Calculated properties

[ωB97M-V//ωB97X-D3(BJ)] gas-phase dissociative electron attachment e⁻ + GaMe(SiMe3) → Ga(SiMe3) + CH3⁻ (remark: not checked against measurements): thermochemical threshold energy at 0 K = 1.74 eV
[HSE06 on r2SCAN geometries] phosphorus-doped 4H-SiC (P6_3mc) containing 1.0×10²¹ cm⁻³ of substitutional P_C (2.08% of that sublattice), periodic array of neutral dopants, site beside 4 Si (hexagonal), at the undoped r2SCAN lattice, site symmetry 3m, no spin-orbit coupling (remark: not checked against measurements; another form is close in energy, and other methods may prefer it): Fermi level above the conduction band edge = 0.311 eV
[r²SCAN] TiSi (Pnma), substrate-free layer, 1.3 nm thick, parallel to the (100) plane, 16 atomic layers, both faces Ti-terminated and cut 0.86 Å above the next Si layer (remark: this method missed its lab check on elements' work functions): work function = 2.88 eV
[ωB97M-V/SMD//B3LYP-D4] aqueous-phase hydrolysis of the Sc-O linkage by water in the Sc(OH)F(H2O)-OSc(OH)2(H2O) cluster representing Sc2O3, 3 further explicit waters, in pure water, hydrolysis (remark: this method missed its lab check; the change with temperature is unreliable; the metal has fewer neighbors than in many solids, so may react far more easily than its film; the metal may hold too few waters; ωB97M-V's barriers on metals are below measured ones; forms with a further bridge, which can be much lower, were left out): Gibbs energy barrier at 80 °C (largest rise from the reactants or any minimum reached first) = 48.2 kJ/mol, log10 of the Eyring rate per bond in s⁻¹ (80 °C, in pure water) = 5.7, Gibbs energy barrier at 160 °C (largest rise from the reactants or any minimum reached first) = 49.4 kJ/mol, log10 of the Eyring rate per bond in s⁻¹ (160 °C, in pure water) = 7.0
[PBE0-D3(BJ)//ωB97X-D3(BJ)] gas-phase ion-pair formation e⁻ + Hguan → (CH3)2CHNHC(N(CH3)2)NC(CH3)2⁺ + H⁻ + e⁻, parent molecule: N,N'-diisopropyl-N'',N''-dimethylguanidine (remark: not checked against measurements): thermochemical threshold energy at 0 K = 7.24 eV
[r²SCAN] amorphous indium gallium zinc oxide (In:Ga:Zn = 1:3:6 in atomic ratio) with interstitial oxygen, at a site where it rests at charge 0 as a peroxide ion, with O bonded to Ga at 1.92 Å, Zn at 2.13 Å, Zn at 2.19 Å, and O bonded to Zn at 2.08 Å, Ga at 2.08 Å (remark: a learned potential made the glass; not checked against measurements, and a related check on crystals missed; a single hole may be bound too weakly; one site in one model; includes a lasting rearrangement of the glass; a lower form of another sort isn't counted; the holes would rather be in the valence band): effective correlation energy U = -0.61 eV
[transition-state theory on HSE06-D3(BJ)//r2SCAN+rVV10] amorphous SiO2 surface with an OH density of 4.1 nm⁻², reaction O-H* + HfCl4 → O-HfCl3* + HCl at a full inhibitor layer of bis(dimethylamino)dimethylsilane (bound by SiMe2(NMe2)2 + H* → SiC4H12N* + C2H7N; 2.1 per nm²), less one molecule per cell,, 1.45 nm² cell, gas at 10 Pa (remark: not checked against measurements; an unconfirmed saddle; one patch of a glass that a learned potential made; the reference layer relaxed to a lower form; the slab has a lower form; with estimated vibrations): log10 of the net rate per site in s⁻¹, ignoring competing reactions (150 °C) = 4.0, log10 of the net rate per site in s⁻¹, ignoring competing reactions (250 °C) = 3.7, log10 of the net rate per site in s⁻¹, ignoring competing reactions (350 °C) = 3.1
[r2SCAN with semicore states] amorphous GaZnO_x (Ga/Zn = 1/1), Zn atom (bonded to 4 O at 1.90 to 2.06 Å), defect-free, quenched sample 2 (remark: such values missed their lab check; a learned potential made the glass): quadrupole coupling C_Q of ⁶⁷Zn = 22.2 MHz
[r2SCAN-D4//ωB97X-D3(BJ)] gaseous GeH2MeCl, name: chloro(methyl)germane (remark: not checked against measurements; the ion is at best metastable; a dipole-bound anion wouldn't show in this basis): adiabatic electron affinity = 0.10 eV
[r2SCAN+rVV10] LaF3(0001), top La atom (originally bonded to 9 F) carrying 2 H (the surface has 2 F fewer), 1.33 nm² cell: Bader charge of the La atom = 2.27 e, total Bader charge of the ligands = -1.22 e, outward displacement of the La atom = -0.02 Å, length of the La atom's shortest bond to the surface = 2.39 Å, number of the La atom's remaining bonds to the surface = 7
[harmonic transition-state theory on r2SCAN+rVV10//rev-vdW-DF2] the reaction Ni(dmap)* → Ni(CH3N(CH3)CH2C(CH3)O)* + H* on Ni-terminated δ-Ni2Si(100) (axes b < a < c), dmap: 1-dimethylamino-2-propoxide (remark: the same calculation in rev-vdW-DF2 missed its lab check on barriers): log10 of the forward rate constant in s⁻¹ (200 °C) = 6.8, log10 of the forward rate constant in s⁻¹ (300 °C) = 8.1, log10 of the forward rate constant in s⁻¹ (400 °C) = 8.9, log10 of the backward rate constant in s⁻¹ (300 °C, per site at unit coverages) = 8.5
[RPBE-D3//r2SCAN+rVV10] NO adsorbed on amorphous Al2O3 with 7.2 F per nm², coverage 0.90 per nm², intact (remark: not checked against measurements; one small patch, and a learned potential made the glass; the surface is metastable, as it has a lower form): adsorption energy (negative if bound) = -0.43 eV